Computed values

1. CaZr2Ir2 (I4/mmm), +3% biaxial strain in the (001) plane: DFT-r2SCAN lattice parameter a 4.645 Å, c 10.67 Å, volumetric mass density 8.758 g/cm^3, avg. NN distance rNN 2.803 Å, shortest center-to-vertex distance in the Ca coordination polyhedron 3.520 Å, largest Ca–ligand distance in the first coordination shell 3.537 Å
2. TaPdIn (Cmcm): MACE-MPA-0 (machine-learned potential) cell volume per atom 18 Å3/atom